formula	space group	case	theory	result
CoAu2Zn5	I4/mmm	-	DFT (PBEsol)	elastic constant C33 155.2 GPa; elastic constant C44 65.45 GPa; Poisson's ratio (Hill average) 0.365; longitudinal speed of sound in a polycrystal 4.098 km/s; transverse speed of sound in a polycrystal 1.890 km/s; elastic Debye temperature 263.6 K
Ge6Nb2Ta	#21	(0 0 1) surface plane, 20.2 Å thick layer	BEEF-vdW	density of states within about 0.2 eV of the Fermi level 0.560 states/eV per atom
Pd4Au2Ag	P1	neutral Pd vacancy (site 8 of 8), 28-atom cell, from the pure elements	r2SCAN meta-GGA	defect formation energy 1.20 eV
CoFePd4	#123	-	PET-OMat-S (machine-learned potential)	volume 14.2 Å³/atom